{"compound": "amorphous Si3N4 with 4.3 NH2 and 4.3 NH per nm²", "system": "reaction [C6H5O]* + Ru(EtCp)2 → EtCp* + [C6H5O]Ru(EtCp) (Ru(EtCp)2 = bis(ethylcyclopentadienyl)ruthenium) at a full inhibitor layer of phenol (bound by phenol → C6H5O* + H*; 1.7 per nm²), less one molecule per cell,, 1.16 nm² cell, gas at 10 Pa", "method": "transition-state theory on ωB97M-V//r²SCAN+rVV10", "remark": "not checked against measurements; from a constrained structure, not a true saddle; its edge-sharing tetrahedra may be unusually reactive; one patch of a glass that a learned potential made; the slab has a lower form; with estimated vibrations", "log10 of the rate constant from the adsorbed state in s⁻¹ at 250 °C": -42.3}
{"compound": "clean molybdenum (110) surface", "system": "MoF6 adsorbed on a full inhibitor layer of trimethoxy(propyl)silane (bound by Si(nPr)(OMe)3 → SiC5H13O2* + CH2O* + ½ H2; 2.0 per nm²), less one molecule per cell,, supercell area 1.54 nm², p_gas = 10 Pa", "method": "transition-state theory on optB88-vdW//r²SCAN+rVV10", "remark": "not checked against measurements; the reference layer relaxed to a lower form; with estimated vibrations", "log10 θ_eq of the intact molecule at 400 °C, neglecting reactions": 0.0}
{"compound": "clean ruthenium (0001) surface", "system": "reaction HfCl4 → HfCl3* + Cl* at a full inhibitor layer of butyltrihydroxysilane (bound by Si(nBu)(OH)3 → SiC4H11O3* + ½ H2; 5.1 per nm²), less one molecule per cell,, 1.57 nm² periodic slab model", "method": "optB88-vdW//r²SCAN+rVV10", "remark": "not checked against measurements; the reference layer relaxed to a lower form", "ΔE, separated reactants → adsorbed products [eV]": -1.43}
{"compound": "clean cobalt (0001) surface", "system": "reaction [C4H9O3P]H* + MoO2Cl2 → [C4H9O3P]MoOCl2(OH)* at a full inhibitor layer of butylphosphonic acid (bound by BuPO3H2 → PC4H10O3* + ½ H2; 5.4 per nm²), less one molecule per cell,, supercell area 1.47 nm², p_gas = 10 Pa", "method": "transition-state theory on r²SCAN+rVV10", "remark": "not checked against measurements; from a constrained structure, not a true saddle; the top may be a constrained point on the way into the layer; with estimated vibrations", "k_B T² d ln k/dT for the reaction from the adsorbed state at 400 °C [eV]": 0.62, "lg(A/s⁻¹) for the forward reaction of the adsorbed reactant, T = 400 °C": 12.2, "log10 of the rate constant from the adsorbed state in s⁻¹ at 400 °C": 7.5, "log10 of the backward rate constant (s⁻¹) at 400 °C": 1.6, "base-10 logarithm of the per-site forward rate in s⁻¹ at 400 °C, assuming no reverse reaction": -1.0}
{"compound": "clean copper (111) surface", "system": "reaction Ta(NtBu)(NMe2)3 → C10H26N4Ta* + H* (by C-H scission; Ta(NtBu)(NMe2)3 = (tert-butylimido)tris(dimethylamido)tantalum) at a full inhibitor layer of butanethiol (bound by BuSH → C4H9S* + ½ H2; 6.1 per nm²), less one molecule per cell,, supercell area 1.48 nm², p_gas = 10 Pa", "method": "transition-state theory on r²SCAN+rVV10", "remark": "not checked against measurements; a product has no bond to the surface, and might desorb; a surface atom is drawn up, over an unknown barrier; an unconfirmed saddle; its electronic state is in doubt; with estimated vibrations", "log10 of the backward rate constant (s⁻¹) at 250 °C": 1.3}
{"compound": "a-Al₂O₃ (7.2 OH/nm²)", "system": "reaction Mo(CO)6 → Mo(CO)5* + CO at a full inhibitor layer of trimethoxy(phenyl)silane (bound by SiPh(OMe)3 + H* → SiC8H11O2* + CH4O; 1.8 per nm²), 1.11 nm² periodic slab model", "method": "r²SCAN+rVV10", "remark": "one patch of a glass that a learned potential made; the slab has a lower form", "Bader partial charge on the reacting O atom in the transition-state structure [e]": -1.44, "Bader partial charge on the reacting Mo atom in the transition-state structure [e]": 1.47, "Bader partial charge on the reacting C atom in the transition-state structure [e]": 1.15}
{"compound": "a-HfO₂ (6.7 OH/nm²)", "system": "reaction MoCl5 → MoCl4* + Cl* at a full inhibitor layer of bis(dimethylamino)dimethylsilane (bound by SiMe2(NMe2)2 + H* → SiC4H12N* + C2H7N; 1.7 per nm²), less one molecule per cell,, supercell area 1.19 nm², p_gas = 10 Pa", "method": "transition-state theory on rev-vdW-DF2//r²SCAN+rVV10", "remark": "not checked against measurements; from a constrained structure, not a true saddle; in the adsorbed product the ligand only bridges to the surface; its electronic state is in doubt; no saddle was found; one patch of a glass that a learned potential made; the product can fall back, so it assumes a further step that takes 1 s; with estimated vibrations", "log10(r_net / s⁻¹) per site at 250 °C, competing reactions neglected": 2.3, "log10(r_net / s⁻¹) per site at 400 °C, competing reactions neglected": -1.3}
{"compound": "clean tungsten (110) surface", "system": "reaction [C8H17S]* + MoCl5 → Cl* + [C8H17S]MoCl4 at a full inhibitor layer of 1-octanethiol (bound by OctSH → C8H17S* + ½ H2; 6.1 per nm²), supercell area 1.48 nm², p_gas = 10 Pa", "method": "transition-state theory on rev-vdW-DF2//r²SCAN+rVV10", "remark": "not checked against measurements; a higher saddle may lie on the way; from a constrained structure, not a true saddle; the top may be a constrained point on the way into the layer; with estimated vibrations", "log10 γ (γ = reaction probability per collision) at 400 °C": -24.8}